Computed values

- Sr3Fe2TeO9 in P-3m1: r²SCAN+U bulk modulus 151 GPa
- ZrRh2Zn in Fm-3m: r²SCAN bulk modulus 191 GPa
- Ba2Pt6GaSb in C2/m: r²SCAN bulk modulus 99 GPa
- BaCu2Al in P63/mmc: r²SCAN bulk modulus 54 GPa
- high-pressure cesium pentaborate: r²SCAN bulk modulus 51 GPa
- PtVO4 in I4_1md: r²SCAN bulk modulus 262 GPa
- CuCo2F9 in C2: r²SCAN+U bulk modulus 104 GPa
- CsGa2P5O16 in Pc: r²SCAN bulk modulus 61 GPa